* monoclinic TiSnS$_{2}$Se$_{2}$ in Pm, No. 6: HISS (remark: doubtful) calculated lowest direct band-gap energy E$_{dir}$ 1.169 eV
* cubic MgYPt$_{2}$ in Fm$\bar{3}$m, No. 225: DFT-r2SCAN DOS within ~0.2 eV of E$_{F}$ 0.461 states/eV per atom, Fermi-surface average of v$_{F}$ 8.010 10⁵ m/s, VRH shear modulus G 21.78 GPa, Hill-averaged Young's modulus 61.59 GPa, elastic stiffness constant C$_{11}$ 139.6 GPa, elastic stiffness constant C$_{12}$ 108.7 GPa
* FrAuS in Cmcm: DFT-PBEsol average ε$_{∞}$ 4.669, isotropically averaged refractive index n(λ → ∞) 2.161
* PdCo3GeSi3 in R3: PET-OMat-S (machine-learned potential) lowest optical-branch frequency at the BZ center (negative for an imaginary mode) 117.4 cm^-1
* tetragonal RbF$_{2}$ in I4/mmm, No. 139, fixed CsF$_{2}$ cell: DFT-r2SCAN lowest optical-branch frequency at the BZ center (negative for an imaginary mode) 44.94 cm^-1
* monoclinic Co$_{2}$NiIn$_{3}$ in C2/m, No. 12: BEEF-vdW DOS within ~0.2 eV of E$_{F}$ 0.734 states/eV per atom
* rhombohedral K$_{2}$ZnGeCl$_{6}$ in R3, No. 146, -1.5% (10$\bar{1}$0) biaxial strain: B3LYP calculated E$_{g}$ 5.18 eV
* MgMo2Rh3 in P4/mmm: DFT-HSE06 average volume per atom 14.4 Å³ per atom
* Ca3Bi2 in R-3: DFT-PBEsol lowest optical-branch frequency at the BZ center (negative for an imaginary mode) 53.04 cm^-1
* orthorhombic NbPt$_{2}$ in Cmcm, No. 63: DFT-PBEsol (remark: doubtful: this method may have relaxed the cell to another structure than the given one) K$_{0}$ 257 GPa
* tetragonal Ta$_{2}$Nb in I4/mmm, No. 139: DFT-r2SCAN K$_{0}$ 194 GPa
* hexagonal CrPt$_{5}$ in P$\bar{6}$2m, No. 189: HISS (remark: not the ground state) DOS within ~0.2 eV of E$_{F}$ 0.494 states/eV per atom, spin polarization near E$_{F}$ 27.82 %, largest atomic spin magnetic moment 3.594 μ_B
* SrYAuSe3 in Cmcm: PET-OMAD-S (machine-learned potential) formation energy -1.49 eV atom⁻¹
* Zn4AsPN6 in Cm: DFT-HSE06 (remark: without LO-TO splitting) maximum zone-center phonon frequency (no LO-TO splitting) 969 cm^-1
* tetragonal La$_{5}$NaS$_{8}$ in I$\bar{4}$, No. 82: DFT-r2SCAN lowest optical-branch frequency at the BZ center (negative for an imaginary mode) 77.11 cm^-1, average ε$_{∞}$ 6.801, isotropically averaged refractive index n(λ → ∞) 2.608, birefringence Δn (n$_{e}$ − n$_{o}$) 0.023
* alpha-dimagnesium tricarbide, applied [001]–[010] shear of +2.25%: DFT-HSE06 calculated lowest direct band-gap energy E$_{dir}$ 3.521 eV
* orthorhombic MnCoRhSn in Pmmm, No. 47: PBEsol+SOC DOS within ~0.2 eV of E$_{F}$ 0.432 states/eV per atom, largest atomic spin magnetic moment 3.472 μ_B, highest atom-resolved orbital moment m$_{L}$ in absolute value 0.050 μ_B
* trigonal TaCrSiC$_{3}$ in P3m1, No. 156, fixed TaMoSiC$_{3}$ cell: HISS DOS within ~0.2 eV of E$_{F}$ 0.194 states/eV per atom, spin polarization near E$_{F}$ 22.41 %, largest atomic spin magnetic moment 2.611 μ_B
* rhombohedral ScAsO$_{3}$ in R3m, No. 160: DFT-r2SCAN effective mass of electrons 1.15 m_0
* trigonal Sc$_{3}$As$_{2}$S in P$\bar{3}$m1, No. 164: DFT-HSE06 formation energy -1.77 eV atom⁻¹
* cubic MgPd$_{2}$Ga in Fm$\bar{3}$m, No. 225: PET-OMAD-S (machine-learned potential) K$_{0}$ 127 GPa
* rock-salt gallium(III) phosphide: PET-OMat-S (machine-learned potential) formation energy -0.01 eV atom⁻¹ [experimental value: GaP (sphalerite, F-43m): formation enthalpy = -24.4 kcal/mol (298 K, dissociation pressure)]
* orthorhombic V$_{2}$Fe in Fmmm, No. 69: DFT-r2SCAN (remark: doubtful) lowest optical-branch frequency at the BZ center (negative for an imaginary mode) 169.6 cm^-1
* Sr3PbS4 in Pmmm: r²SCAN+rVV10 (remark: doubtful: it includes the strain energy of another functional's geometry) formation energy -2.08 eV atom⁻¹
* rhombohedral Pb$_{3}$SnO$_{6}$ in R$\bar{3}$, No. 148, at a pressure of 3 GPa: DFT-PBEsol (remark: without LO-TO splitting) maximum zone-center phonon frequency (no LO-TO splitting) 665 cm^-1
* tetragonal MgAg$_{2}$PbS$_{4}$ in P$\bar{4}$2m, No. 111: DFT-PBEsol lowest optical-branch frequency at the BZ center (negative for an imaginary mode) 19.68 cm^-1
* rhombohedral MgNi in R$\bar{3}$m, No. 166: MS0 average volume per atom 14.2 Å³ per atom
* tetragonal CdZnGe$_{2}$Bi$_{4}$ in I$\bar{4}$, No. 82: PET-OMat-S (machine-learned potential) (remark: without LO-TO splitting) maximum zone-center phonon frequency (no LO-TO splitting) 178 cm^-1
* hexagonal RbY$_{2}$InS$_{4}$ in P$\bar{6}$m2, No. 187, -1% (11$\bar{2}$0) biaxial strain: DFT-r2SCAN lowest optical-branch frequency at the BZ center (negative for an imaginary mode) 38.66 cm^-1, average ε$_{∞}$ 5.736, isotropically averaged refractive index n(λ → ∞) 2.395
* hexagonal YRuZn in P$\bar{6}$m2, No. 187: DFT-r2SCAN basal-plane ρλ 14.80 10⁻¹⁶ Ω m², product of resistivity and electron mean free path along the c direction 19.18 10⁻¹⁶ Ω m²
* tetragonal IrPtNiAl$_{3}$ in P4mm, No. 99: PBEsol+DMFT largest paramagnetic-state d-shell local moment at long times 0.034 μ_B, maximum short-time (τ = 0) d-shell moment 0.919 μ_B, quasiparticle mass renormalisation 1.056
* tetragonal RhCu$_{2}$Al in I4/mmm, No. 139: DFT-PBEsol (remark: without LO-TO splitting) maximum zone-center phonon frequency (no LO-TO splitting) 296 cm^-1